Calculated properties

r²SCAN+D3(BJ)-ATM gives LaScIn in P4/nmm a near-Fermi-level density of states (DOS, window half-width ≈ 0.4 eV) of 1.115 states/eV per atom.
r²SCAN gives Mg_Ag in Rb2AgFeF6 in Fm-3m (1 of 4 replaced) (remark: not the ground state) an a-axis lattice constant of 8.541 Å, a mean dopant-site bond length (CN = 6) of 2.084 Å and a change in average atomic volume of -3.588 %.
r²SCAN predicts that TaPt2(001) surface in Immm (12.7 Å thick) has a near-Fermi-level density of states (DOS, window half-width ≈ 0.2 eV) of 0.820 states/eV per atom.
GGA-PBEsol predicts that a (001)-oriented film of IrPt (roughly 8 Å in thickness, outermost Ir sites occupied by Co) has a work function φ of 5.24 eV.
rev-vdW-DF2 gives P substituting for S (site 2 of 6) in Hf5S6Te4 in P3m1 (1 in 18) a substitution energy E_sub of 2.48 eV.
HISS predicts that Ba3Mg4Zn4 in I-42m has a near-Fermi-level density of states (DOS, window half-width ≈ 0.4 eV) of 0.708 states/eV per atom.
r²SCAN+rVV10 gives Fe_Ru in Ta3Ru in Fm-3m (1 of 8 replaced) a substitution energy E_sub of 1.57 eV.
r²SCAN+D3(BJ)+SOC gives cubic calcium zirconium hexafluoride(001) surface (12.8 Å thick) an electron affinity of 2.57 eV.
GGA-PBEsol gives RbScGaF7 in Amm2 a relative permittivity εr (electronic contribution, averaged over directions) of 2.483 and a long-wavelength refractive index n∞ averaged over polarisation directions of 1.576.
PET-OMat-S (machine-learned potential) gives Ba3Ga4Si2 in C2/m a shear modulus (VRH average) of 29.48 GPa, a Hill Young's modulus EH of 70.75 GPa, a Voigt-Reuss-Hill Poisson ratio ν_VRH of 0.200, a polycrystalline longitudinal sound velocity of 4.001 km s⁻¹, an aggregate shear-wave velocity VS of 2.450 km s⁻¹ and a Debye temperature (elastic) of 265.0 K.
PET-OMat-S (machine-learned potential) gives the (001) surface of NiCu2Sn4 in C2/m (15.4 Å film) a surface energy per unit area of 0.66 J m⁻².
HISS+SOC gives neutral Cu_Al (14-fold site) in IrCuAl2 in Cmme (calculated in a cell of 32 atoms) a near-Fermi-level density of states (DOS, window half-width ≈ 0.4 eV) of 0.136 states/eV per atom.
SevenNet-l3i5 (machine-learned potential) gives LaPt2Si2 in Fmmm a bulk modulus of 132 GPa.
HLE17 predicts that a neutral Se vacancy (site 2 of 2) in Hf5S8Se2 in P3m1 (45-atom cell) (remark: doubtful: the moment doesn't fit the electron count, so bands are partly filled on this k-mesh) has a total magnetization of the cell of 1.781 μ_B and a maximum local spin moment of 0.471 μ_B.
GGA-PBEsol predicts that neutral I on the Pd site in tetragonal Br4Cs2I2Pd in #139 (supercell size: 36 atoms) has a calculated occupied-unoccupied gap of 0.000 eV and a calculated largest spacing between adjacent energy levels near the Fermi level of 0.244 eV.
HSE gives NbV3O8 in C2/m a net spin moment of 0.33 μ_B/atom.